r2SCAN+U gives Ba2MnNbO6 (C2/c, No. 15) a Pugh's ductility index (B/G) of 1.68, a speed of longitudinal sound waves of 6.32 km/s, a v_t of 3.64 km/s, an average speed of sound of 4.05 km/s, a Debye characteristic temperature of 507 K and a minimum lattice thermal conductivity of 1.3 W/(m K).
DFT (r2SCAN) predicts that CaMg3In9 (C2/m, No. 12) has an electronic density of states at the Fermi level N(E_F) of 0.39 per eV per atom.